Calculated properties

## As2PuTc4 in Cmmm, no. 65
r2SCAN meta-GGA results
d_NN(Tc–As): 2.50 Å
d_NN(Pu–As): 3.16 Å

## AgAl3La3 in C2/m, no. 12
r2SCAN meta-GGA results
interband imaginary permittivity ε″ at 0.5 eV: 78
interband imaginary permittivity ε″ at 0.75 eV: 53
interband imaginary permittivity ε″ at 1 eV: 37
interband imaginary permittivity ε″ at 1.25 eV: 30
interband imaginary permittivity ε″ at 1.5 eV: 26
interband imaginary permittivity ε″ at 2 eV: 22

## Tl2Cr3Te6 in C2/m
r²SCAN+rVV10 results
electronic density of states N(E_F) with SO coupling: 0.25 per eV per atom

## FeAlF6 in P-31c
r²SCAN+U results
dE_g/dP: -23.0 meV/GPa
theoretical slope of E_g versus the natural logarithm of volume: 1.31 eV
theoretical a_V (lowest direct gap): 1.32 eV
slope of ln(magnetic moment) vs. ln(volume): 0.00
bulk modulus: 57.1 GPa

## Cu2I3Rb in Pnma, no. 62
r²SCAN+rVV10 results
hole mass along the a-axis: 6.4 m₀
hole effective mass along b: 7.6 m₀
m_h* along c: 9.6 m₀

## Au8Sn2Zn in C2/m, no. 12
r2SCAN meta-GGA results
theoretical band gap: 0.00 eV

## Rb2Er2PaTe6 in C2/m
r²SCAN+rVV10 results
conduction-band effective mass along a: 1.8 m₀
effective electron mass in the b direction: 2.2 m₀
m_e* (⊥ ab): 7.5 m₀

## NbTi5Zn4 in P4/mmm, no. 123
r2SCAN meta-GGA results
mean Bader atomic volume of titanium: 12.3 Å^3
mean Bader atomic volume of niobium: 21.6 Å^3
mean Bader atomic volume of zinc: 19.0 Å^3

## La5Pb3Ru in P63/mcm, no. 193
r2SCAN meta-GGA results
mean Bader atomic volume of lanthanum: 26.2 Å^3
mean Bader atomic volume of ruthenium: 28.5 Å^3
mean Bader atomic volume of lead: 44.5 Å^3

## Ag2Ba6PtRh in P21/c, no. 14
r2SCAN meta-GGA results
number of 4d electrons per silver atom in filled states: 9.9
occupied Ag 4d band center relative to the Fermi level: -4.80 eV

## AgAlY2 in P4/mmm, no. 123
r2SCAN meta-GGA results
number of 4d electrons per yttrium atom in filled states: 2.1
occupied Y 4d band center relative to the Fermi level: -1.91 eV
number of 4d electrons per silver atom in filled states: 9.7
occupied Ag 4d band center relative to the Fermi level: -5.22 eV
number of 3p electrons per aluminum atom in filled states: 2.3
occupied Al 3p band center relative to the Fermi level: -1.93 eV

## Cu2PdSc2 in P4/mbm, no. 127
r2SCAN meta-GGA results
V/N: 16.5 Å^3/atom

## Ba3NpO9U2 in C2/m, no. 12
r²SCAN+U results
conduction-band density-of-states effective mass: 8.9 m₀
conduction-band effective DOS at 300 K: 6.7e+20 per cm³
energy separation to the next conduction band of the same spin: 0.05 eV
effective hole mass: 4.7 m₀
m*_DOS,h: 4.2 m₀
effective density of states in the valence band at 300 K: 2.2e+20 per cm³

## PdPt4Y in P-6m2, no. 187
r2SCAN meta-GGA results
orbital-resolved DOS at E_F for Y 4d (eV⁻¹ per Y atom): 0.22
orbital-resolved DOS at E_F for Pd 4d (eV⁻¹ per Pd atom): 0.46
orbital-resolved DOS at E_F for Pt 5d (eV⁻¹ per Pt atom): 0.69

## MoS6V3 in P6322, no. 182
r2SCAN meta-GGA results
d_NN(V–S): 2.36 Å
d_NN(Mo–S): 2.42 Å

## HgMn2SnCl8 in P2/m
r²SCAN+U+rVV10 shifted to the HSE06 gap results
theoretical absorption onset relative to the band gap: 0.43 eV
E_onset (direct absorption, α = 10/μm): 3.06 eV
direct-transition absorption coefficient α(589 nm): 0.00 per μm
theoretical maximum power conversion efficiency of a 0.5 μm thick solar cell from direct absorption: 3.8 %

## Ag3TaF8 in C222
r²SCAN+rVV10 results
principal component of the electric field gradient at the tantalum site: 13.6 ×10²¹ V/m²
η_Q(Ta): 0.73
magnitude of the Ta quadrupole coupling constant: 1041 MHz
highest nuclear quadrupole resonance frequency of tantalum: 211 MHz

## CaLu2O4 in Fd-3m, no. 227
HSE06 hybrid DFT results
theoretical band gap: 5.44 eV

## yttrium(III) fluoride in Pm-3m, no. 221
r2SCAN meta-GGA results
principal component of the electric field gradient at the yttrium site: 0.00 ×10²¹ V/m²
principal component of the electric field gradient at the fluorine site: 3.40 ×10²¹ V/m²
η_Q(F): 0.00

## ferric fluoride in Fd-3m, no. 227
r²SCAN+U results
θ_CW: -492 K
experiment: FeF3 (rhombohedral, R-3c): Curie-Weiss temperature = -610 K (single crystal)

## Cu4InSc5 in P4/mmm, no. 123
r2SCAN meta-GGA results
number of 5p electrons per indium atom in filled states: 2.6
occupied In 5p band center relative to the Fermi level: -2.60 eV

## As4BaIn2Sr2 in C2/m, no. 12
r²SCAN+rVV10 results
theoretical direct gap E_g^dir: 0.37 eV

## AuPtZn in P2/m, no. 10
r2SCAN meta-GGA results
theoretical band gap: 0.00 eV

## AuFeZn in P4/nmm, no. 129
r2SCAN meta-GGA results
closest Fe–Fe contact distance: 2.45 Å
d_NN(Fe–Zn): 2.61 Å
d_NN(Au–Zn): 2.66 Å